First-principles data

compound & symmetry & case & method & remark & result \\
\hline
YAg$_2$Ga$_2$ & I4/mmm & - & DFT (PBEsol) & - & formation energy per atom -0.4 eV/atom \\
Ba$_4$O$_2$TeSe & Amm2 & lattice parameters set to Sr$_4$O$_2$TeSe values & HSE06 hybrid DFT & - & calculated VBM–CBM gap 2.4 eV \\
C$_2$F$_6$Se & P2$_1$/m & lattice parameters set to C$_2$F$_6$S values & HSE06+D3(BJ) & - & calculated VBM–CBM gap 2.0 eV \\
AgMnS2 & P63/mmc & - & r2SCAN meta-GGA & doubtful: it relaxed to a cell whose proportions differ from the given one's by over 8% & net magnetic moment μ 1.0 μ_B/atom \\